formula	symmetry	system	functional	remark	result
aluminum	Fm$\bar{3}$m	solute element In at the (111)-oriented free surface, unreconstructed stepped (332) slab, type-B close-packed step edge with a triangular microfacet, terraces 13.1 Å across, 8.5 Å of step per In impurity, with In on an outermost-layer Al site at the centre of the terrace taken as zero	GGA-PBEsol	not checked against measurements	substitutional site energy at a step-edge Al position -0.27 eV; site energy E$_{site}$ of an impurity substituting for an outermost-layer Al atom at the bottom of the step 0.33 eV; relative energy of the step-bound adatom configuration (additional Al atom taken at the bulk energy per atom) -0.22 eV; site energy as a terrace adatom (extra Al atom referenced to the bulk) 0.29 eV
CdSe	P63mc	Hg on Cd's site at the I2 stacking fault on (0001), charge 0, relative to its site in the bulk	HSE06 on r2SCAN geometries (VASP)	not checked against measurements	site energy at 0.4 Å from the fault center toward the cation face (cubic stacking) -0.009 eV; site energy E$_{site}$ in cubic (ABC) stacking at a distance of 3.1 Å from the central plane of the fault in the anion-face direction -0.004 eV
silver	Fm$\bar{3}$m	Ca replacing Ag at the coherent twin interface with (111) twin plane, with respect to the same site in the bulk	RPBE on rescaled r2SCAN geometries (VASP)	not checked against measurements	segregation energy in a hexagonally stacked layer 0.0 Å from the fault centre -0.017 eV; E$_{site}$ at d = 2.4 Å from the fault center (cubic layer) -0.009 eV
copper	Fm$\bar{3}$m	solute element Co at the (111)-oriented free surface, unreconstructed vicinal (557) surface, A-type steps, terrace width 12.4 Å, one Co per 7.6 Å of step length, relative to Co substituting for a surface Cu atom at the terrace center	LDA on rescaled PBEsol geometries	not checked against measurements	substitutional site energy at a step-edge Cu position 0.29 eV; site energy E$_{site}$ of an impurity substituting for an outermost-layer Cu atom at the bottom of the step -0.07 eV; relative energy of the step-bound adatom configuration (additional Cu atom taken at the bulk energy per atom) 0.79 eV; site energy as a terrace adatom (extra Cu atom referenced to the bulk) 1.77 eV
scandium trialuminide	Pm$\bar{3}$m	Sc vacancy at the antiphase boundary on (111), displacement vector 1/2[1$\bar{1}$0], relative to its bulk site	PBEsol on rescaled r2SCAN geometries (VASP)	not checked against measurements	E$_{site}$ at d = 1.2 Å from the fault center (neighbors: 11 Al, 1 Sc) 0.028 eV; relative energy of the site adjacent to 12 aluminum atoms at a distance of 3.5 Å from the middle of the fault 0.024 eV
silicon	Fd$\bar{3}$m	substitutional O on the Si site at the (111) extrinsic stacking fault, 0 charge state, referenced to the corresponding site in the bulk	r2SCAN (VASP)	not checked against measurements	E$_{site}$ at d = 1.2 Å from the fault center (cubic layer) -0.002 eV; segregation energy in a hexagonally stacked layer 2.0 Å from the fault centre 0.037 eV; segregation energy in a hexagonally stacked layer 4.3 Å from the fault centre 0.039 eV; E$_{site}$ at d = 5.1 Å from the fault center (cubic layer) -0.033 eV; E$_{site}$ at d = 13.8 Å from the fault center (cubic layer) 0.001 eV
tungsten	Im$\bar{3}$m	solute element Sn at the (110)-oriented free surface, referenced to substitutional Sn on a mid-terrace W site in the topmost layer, unreconstructed stepped (5 4 $\bar{1}$) with 11.6 Å terraces and step edges parallel to [1$\bar{1}$1], one Sn every 8.2 Å along the step direction	r2SCAN+rVV10 on rescaled PBEsol geometries	not checked against measurements	substitutional site energy at a step-edge W position -0.50 eV; relative energy of the step-bound adatom configuration (additional W atom taken at the bulk energy per atom) -0.46 eV; site energy as a terrace adatom (extra W atom referenced to the bulk) 0.30 eV
boron phosphide	F$\bar{4}$3m	As replacing B at the coherent twin interface with (111) twin plane, rotation twin, charge state 0, relative to the same site in the bulk	r2SCAN (VASP)	not checked against measurements	relative defect energy ΔE at a hexagonal (h) site 1.0 Å from the fault mid-plane towards the anion-polar face 0.181 eV; site energy at 1.6 Å from the fault center toward the cation face (cubic stacking) -0.038 eV; site energy E$_{site}$ in cubic (ABC) stacking at a distance of 3.6 Å from the central plane of the fault in the anion-face direction 0.136 eV; site energy at 4.3 Å from the fault center toward the cation face (cubic stacking) 0.079 eV; site energy at 6.9 Å from the fault center toward the cation face (cubic stacking) 0.013 eV